Calculated properties

Within AM05, SrCdNi6O8 in Pm-3 is found to have a DOS near EF (about ±0.4 eV) of 0.512 states/eV per atom.

Within PBEsol, KTl2TaSe4 in I-42m is found to have a low-frequency dielectric constant of 16.

A neutral Sb_P center in La2Pt2SbP in P3m1 (calculated in a cell of 24 atoms) was studied in PBEsol, where its DOS near EF (about ±0.4 eV) equals 0.382 states/eV per atom.

Within r2SCAN, a neutral Vac_Y center in YTaO4 (yttrium tantalate) in Pmn2_1 (24-atom simulation cell, with respect to the elemental phases) is found to have a defect formation enthalpy ΔHf of 13.3 eV.

Within PBEsol, Au5Ag2 in C2/c is found to have a DOS near EF (about ±0.4 eV) of 0.281 states/eV per atom.

Within HSE12, a sheet of Bi2Te3 is found to have an ionization energy of 5.8 eV.

Within PBEsol, a Se_N center in cubic zirconium nitride (site fraction 1/27) is found to have a substitution energy E_sub of 4.4 eV.

Within r²SCAN+rVV10, a Si_Se center (site 2 of 4) in 4Hc-tantalum diselenide (dopant: Si, 3.12%) is found to have a unit-cell edge length a of 3.473 Å, a lattice parameter c of 25.64 Å, an average bond length at the dopant site (3 nearest neighbors) of 2.506 Å and a change in average atomic volume of 0.689 %.